{"compound": "N4Ta3Zr", "space_group": "Pm-3m, no. 221", "method": "r²SCAN", "width of the transparency window above the lowest plasmon [eV]": 0.00, "spectral width of the hyperbolic region [eV]": 0.00, "chroma C*": 4, "lightness L*": 96, "a* (+ red, − green)": 0.00, "CIE b*": 4}
{"compound": "Be2Te3Zn", "space_group": "Cc, no. 9", "method": "r2SCANh", "static ε_r": 8.8}
{"compound": "ErGePt", "space_group": "Pnma, no. 62", "method": "r²SCAN", "electrical resistivity due to phonon scattering at 300 K in the direction of highest conductivity, calculated with r²SCAN [micro-ohm cm]": 22.82, "ratio of the largest to the smallest principal resistivity calculated with r2SCAN": 1.99, "r2SCAN electron-phonon resistivity at 77 K in the Ziman approximation [micro-ohm cm]": 6.56, "r2SCAN phonon-limited TCR at 300 K [% per K]": 0.347, "Drude mean free time of electrons at 300 K from the r2SCAN functional [fs]": 8.5, "Drude plasma frequency calculated with r2SCAN [eV]": 4.19}
{"compound": "Ca4O6Zr", "space_group": "R-3c, no. 167", "method": "r²SCAN", "shear modulus [GPa]": 44, "E [GPa]": 114}
{"compound": "GaPd7", "space_group": "Fm-3m, no. 225", "method": "r²SCAN", "λ_ep⟨(ħω)²⟩ [meV²]": 65, "ω_log (r2SCAN, with any SOC correction) [meV]": 10.6}
{"compound": "ErFe6Ge6", "space_group": "P6/mmm, no. 191", "method": "r2SCAN+DMFT at 600 K with a fixed double counting, paramagnetic, with an assumed rate for phonons", "DMFT-calculated specific electrical resistance at 600 K [micro-ohm cm]": 116}
{"compound": "PtTe", "space_group": "R-3m, no. 166", "method": "vdW-DF-cx", "mass density [g cm⁻³]": 11.86, "E_hull (compound itself excluded from the hull) [meV/atom]": -1, "electronic DOS g(E_F) [per eV per atom]": 0.48}
{"compound": "ScAsO3", "space_group": "Pnma", "method": "G0W0 with the Bethe-Salpeter equation (from r2SCAN)", "remark": "estimated for the indirect exciton, with the direct one at 4.14 eV", "computed optical gap E_opt from G_0W_0 plus the Bethe-Salpeter equation [eV]": 3.68}
{"compound": "NTaTi", "space_group": "P3m1, no. 156", "method": "r2SCAN with the coupling to phonons", "electronic specific heat coefficient γ calculated with r2SCAN [mJ/(mol K²)]": 2.14}
{"compound": "BiClO2Sr", "space_group": "Cmcm, no. 63", "method": "strained cells' stresses (r2SCAN+rVV10)", "longitudinal elastic constant supplied to AMSET [GPa]": 81}
{"compound": "CGaTa2 MAX phase", "method": "r²SCAN", "percentage of the positive CTE contribution offset by negative-Grüneisen modes at 300 K (r2SCAN) [%]": 0.00, "fully quasi-harmonic mean linear thermal expansivity at T = 300 K computed with r2SCAN [×10⁻⁶ K⁻¹]": 7.1}
{"compound": "Hg5STe4", "space_group": "R3m, no. 160", "method": "r²SCAN", "volume [Å³/atom]": 33.5}